Simulation summary

compound; case; functional; remark; transition level ε(0/-2) measured down from the CBM [eV]; transition level ε(0/-1) measured down from the CBM [eV]; transition level ε(-1/-2) measured down from the CBM [eV]
an interstitial O2 molecule in amorphous InGaZnO4 of low density (5.24 g/cm³); at a site beside a void where it rests at charge 0 as a triplet O2 molecule, with O bonded to no metal, and O bonded to no metal; DD-PBE0; "a learned potential made the glass; not checked against measurements, and a related check on crystals missed; one site in one model"; 0.79; 0.77; 0.82